Computed values

## amorphous multicomponent oxide with In, Ga and Zn cations in a mole ratio of 1:3:2, O atom (bonded to 1 Ga and 3 Zn at 1.89 to 2.06 Å), undefected host, quenched structure no. 8
DFT (r2SCAN) results
remark: such values missed their lab check; a learned potential made the glass
¹⁷O QCC (C_Q): -2.87 MHz
asymmetry parameter η of the electric field gradient tensor: 0.84

## diamond cubic Si, N_Si-Pt_Si pair, total magnetic moment 0 μB for q = +1 and 1 μB for q = 0
HSE06 + one-dimensional multiphonon theory results
remark: one charge is never the lowest (negative U); other routes probably dominate; such values missed their lab check badly, and real capture can be far faster
σp(T = 300 K) for direct multiphonon capture of a hole at a defect of charge 0: 4.5e-19 cm²
σp(T = 150 K) for direct multiphonon capture of a hole at a defect of charge 0: 1.2e-20 cm²
σp(T = 450 K) for direct multiphonon capture of a hole at a defect of charge 0: 4.6e-18 cm²
hole capture coefficient Cp at 300 K by direct multiphonon capture, initial charge state 0: 7.1e-12 cm³/s
activation energy of the hole capture cross section near 300 K for charge state 0: 0.15 eV

## clean aluminum (111) surface, ordered monolayer of the alcohol C10H5F17O (R-OH → RO* + ½ H2, R = 1H,1H,2H,2H-perfluorodecyl), grafting density 3.63 molecules/nm², 1 per simulation cell
rev-vdW-DF2 results
remark: this kind of calculation missed its lab check; such changes were mostly too negative; a thicker slab binds a little more weakly
ΔΦ: 0.12 eV

## initially bare amorphous InGaZnO4, with O replaced by 2 F at 0.9 per nm², recoil ejection of InF from the surface, kick along the outward normal to the group InF as a whole with ligands that it shared with its neighbours, which has 3 In-O and 1 F-Ga bonds to the surface and whose In lies 1.10 Å below the highest atom, 1.16 nm² cell at 0 K, one trajectory after a recoil of 13.1 eV
r2SCAN molecular dynamics results
remark: a learned potential made the glass
E_kin,⊥(InF) at t = 132.43 fs: 1.22 eV
E_kin,⊥(InF) at t = 174.42 fs: 0.74 eV

## missing O atom with 2 H atoms added, near the boundary of amorphous La2O3 on amorphous SiO2, d_int = 1.6 Å (in a-SiO2, from interface #1)
hybrid DFT (HSE06) results
remark: one site in one model; the defect moves or rebonds away from this site; the passivant doesn't stay bonded at the defect; an unsure charge correction; its depth differs with its charge; not checked against measurements
binding energy (positive if bound) relative to 2 separate atoms of interstitial H 3.5 Å into the amorphous SiO2, Fermi level at the VBM of amorphous La2O3: 1.15 eV

## Ar transport along the coincidence interface of Rh(111) with α-Al2O3(0001), Al-terminated, 3:1 lattice match, 30° rotation, strains of -2.2% and -2.2% in Al2O3
DFT (PBEsol) results
remark: the same calculation in r2SCAN missed its lab check; an idealized interface; the cell's two interfaces act on each other across the thin layer
E_segr vs the solute in its ground-state site in bulk Rh (<0 = bound): -2.70 eV

## wurtzite InN (space group P6_3mc), Y_In, electrically neutral
hybrid DFT (HSE06) results
on-site spring constant k_min of yttrium in the most compliant direction: 14.9 eV/Å²
on-site force constant of Y along the intermediate principal axis: 17.2 eV/Å²
maximum principal value of the onsite force-constant tensor Φii of the yttrium atom: 17.2 eV/Å²

## amorphous ZrO2 on amorphous Al2O3, O atom (bonded to 3 Al at 1.75 to 1.96 Å; 4.3 Å from the defect's centre; 4.7 Å into the amorphous Al2O3 from the interface) at an O vacancy (charge +2; 3.0 Å into the amorphous Al2O3 from the interface) in a stack
PBEsol ΔSCF on HSE06 geometries results
remark: atoms' shifts narrowly missed their lab check; one small model of the interface; includes a wider rearrangement of the stack; includes this model's interface dipole
O 1s chemical shift from the average binding energy in the bulk-like region of the amorphous ZrO2 in the absence of the defect: 1.31 eV
initial-state contribution to the O 1s core-level shift relative to the mean line position inside defect-free amorphous ZrO2: 0.23 eV
final-state contribution to the O 1s core-level shift relative to the mean line inside defect-free amorphous ZrO2: 1.08 eV

## elementary step SiH(CH3)3* → Si(CH3)3* + H* on F-covered Mo(110) with 10.7 preadsorbed F atoms per nm², A = 1.12 nm²
harmonic transition-state theory on RPBE//rev-vdW-DF2 results
remark: the layer rearranges into a higher form than its reference, and a lower one may exist; the layer has a lower arrangement that the search missed; may be too fast, as any rise to the separated fragments isn't counted
log10 of the forward rate constant in s⁻¹ at 200 °C: 7.8
log10 of the forward rate constant in s⁻¹ at 300 °C: 8.5
log10 of the forward rate constant in s⁻¹ at 400 °C: 9.1

## anatase (TiO2), N_O, M_tot = 1 μ_B at q = +6, M_tot = 0 μ_B at q = +5, metastable state at q = +5
HISS results
remark: it has rearranged away from the named sites; one charge is never the lowest (negative U); an unsure charge correction; such values missed their lab check
Franck–Condon shift dFC in charge state +6, from the geometry of charge state +5: 1.87 eV
mean number of phonons emitted (Huang–Rhys factor) on relaxing in charge state +6 from the charge +5 geometry: 61
ħω_eff, charge state q = +6, along the +6/+5 configuration coordinate: 28 meV
Franck–Condon shift dFC in charge state +5, from the geometry of charge state +6: 2.01 eV
mean number of phonons emitted (Huang–Rhys factor) on relaxing in charge state +5 from the charge +6 geometry: 54
ħω_eff, charge state q = +5, along the +6/+5 configuration coordinate: 35 meV

## o-HfO2 (space group Pca2_1), C_O-Ta_Hf pair, ground-state configuration in each charge state
DD-r2SCAN results
remark: not checked against measurements
P_min (q = +3, EF at VBM), lowest principal value of the elastic dipole tensor Pij (P > 0 for expansion): -1.5 eV
middle principal elastic dipole moment at charge +3, Fermi level at VBM (sign convention: positive expands the crystal): 7.3 eV
highest elastic dipole principal value for the defect with charge +3, Fermi level at the top of the valence band (expansion positive): 10.9 eV

## (101) surface of α-cristobalite SiO2 with 4.9 Q³ silanols/nm², band of the Hf-O stretch of OH bonded to Hf (mixed with the Hf-O stretch of O bonded to Hf and Si; the lower in wavenumber of 2 such; one mode per cell) at the reacting site after the step Hf-O-H* + SiH(NMe2)3 → Hf-O-SiH(NMe2)2* + HNMe2 (earlier: HfCl4 binds at O-H and loses Cl as HCl, then H2O replaces the grafted group's Cl with OH, releasing HCl (three times)), simulation cell of 1.6 nm²
rev-vdW-DF2 results
remark: the product may have lower forms
mean length of the bonds involved in the stretch: 2.062 Å